crystal	space group	functional	result
LaCuMnSe3	No. 11	r²SCAN	rms displacement u_rms of Mn along [100] at T = 298 K 0.120 Å; u_rms(Mn) along b at 298 K 0.123 Å; rms displacement of Mn along c at 298 K 0.118 Å; rms displacement u_rms of Se along [100] at T = 298 K 0.101 Å; u_rms(Se) along b at 298 K 0.093 Å; rms displacement of Se along c at 298 K 0.095 Å
Rb2PdF4	No. 123	r²SCAN	rms displacement of Rb along c at 298 K 0.131 Å; root-mean-square displacement of rubidium perpendicular to the c axis at 298 K 0.160 Å; rms displacement of Pd along c at 298 K 0.126 Å; root-mean-square displacement of palladium perpendicular to the c axis at 298 K 0.118 Å; rms displacement of F along c at 298 K 0.172 Å; root-mean-square displacement of fluorine perpendicular to the c axis at 298 K 0.138 Å
BaPd(SO4)2	C2/m	r²SCAN	rms displacement u_rms of S along [100] at T = 298 K 0.143 Å; u_rms(S) along b at 298 K 0.096 Å; rms displacement of S along c at 298 K 0.113 Å; rms displacement u_rms of O along [100] at T = 298 K 0.171 Å; u_rms(O) along b at 298 K 0.139 Å; rms displacement of O along c at 298 K 0.139 Å
Cu2InAlS4	No. 121	r²SCAN	rms displacement of Cu along c at 298 K 0.129 Å; root-mean-square displacement of copper perpendicular to the c axis at 298 K 0.125 Å; rms displacement of In along c at 298 K 0.104 Å; root-mean-square displacement of indium perpendicular to the c axis at 298 K 0.097 Å; rms displacement of Al along c at 298 K 0.091 Å; root-mean-square displacement of aluminum perpendicular to the c axis at 298 K 0.090 Å